[AMSET in r2SCAN with spin-orbit coupling] thallium indium diselenide (TlInSe2) (space group R3m), temperature: 600, carriers: electrons, doping: 19: Seebeck coefficient with 10¹⁹ electrons per cm³ at 600 K by AMSET = -343 μV/K
[AMSET in r2SCAN with spin-orbit coupling] AgNa2Sb (space group Cmcm): Seebeck coefficient with 10¹⁹ electrons per cm³ at 600 K by AMSET = -362 μV/K